First-principles data

ZrSiC2 [P3m1] / DFT (LDA) (remark: doubtful) / CBM effective mass: 0.24 m₀
ScAlN2 [P-4m2] / DFT (LDA) / CBM effective mass: 0.62 m₀
marcasite RuP<sub>2</sub> / DFT-r2SCAN / CBM effective mass: 0.69 m₀
antifluorite Li<sub>2</sub>Se [No. 225] / WC / CBM effective mass: 0.37 m₀